compound & system & method & remark & result \\
\hline
solid Sc(hfac)3 & molecular crystal, P$\bar{3}$ symmetry, primitive-cell Z = 6, hypothetical structure with the Mo analogue as template & r2SCAN+rVV10//rev-vdW-DF2 & the same calculation in rev-vdW-DF2 missed its lab check on differences between like compounds & ΔE$_{sub}$ (static, no vibrations) 161.3 kJ/mol; enthalpy of sublimation at 298 K 155.7 kJ/mol \\
solid B3N3H6 (SMILES B1NBNBN1) & molecular crystal, space group P43212, 4 formula units per primitive cell & PBE0-D4//rev-vdW-DF2 & the same calculation in rev-vdW-DF2 missed its lab check on differences between like compounds & ΔE$_{sub}$ (static, no vibrations) 49.2 kJ/mol; enthalpy of sublimation at 298 K 44.5 kJ/mol; van der Waals (D4) contribution to the static-lattice sublimation energy 48.4 kJ/mol \\
formation of gas-phase Nb$_{2}$Cl$_{10}$ from crystalline Nb$_{2}$Cl$_{10}$ & molecular solid, P21/c, 2 f.u. per primitive cell & PBE0-D4//rev-vdW-DF2 & the same calculation in rev-vdW-DF2 missed its lab check on differences between like compounds & ΔE$_{sub}$ (static, no vibrations) 106.5 kJ/mol; enthalpy of sublimation at 298 K 101.5 kJ/mol; van der Waals (D4) contribution to the static-lattice sublimation energy 127.4 kJ/mol \\
solid form of Mg(C$_{7}$H$_{17}$N)(C$_{5}$H$_{5}$)$_{2}$ containing the C$_{7}$H$_{17}$N moiety (SMILES CC(C)C(N)C(C)C) & molecular solid, C2/c, 4 f.u. per primitive cell & rev-vdW-DF2 & this method missed its lab check on differences between like compounds; this functional's sublimation energies depend on the pseudopotentials & ΔE$_{sub}$ (static, no vibrations) 133.0 kJ/mol; ΔH$_{subl}$ at 298 K (est., static energy less 2RT) 128.0 kJ/mol; cohesive energy of the crystal relative to unrelaxed molecules 141.6 kJ/mol; conformational energy change from the in-crystal to the relaxed gas-phase geometry -8.6 kJ/mol \\